Computed values

SnGe2Si2 in P1
functional: PBEsol
remark: doubtful: it relaxed to a cell whose proportions differ from the given one's by over 8%
atomic volume: 23.7 A^3/atom

rhombohedral IrRh2Pt(11-20) surface in No. 166, d_slab = 12.2 Å
functional: mBEEF
work function Φ: 4.90 eV

Hf3O in P6322, (11-20) surface, 13.8 Å film
functional: HSE06
remark: doubtful: it includes the strain energy of another functional's geometry
γ_surf: 2.63 J m-2

monoclinic BaAg12 in No. 12, neutral native silver interstitial (Ag_{i}), 26 atoms per supercell
functional: rev-vdW-DF2
DOS within ~0.4 eV of EF: 0.285 states/eV per atom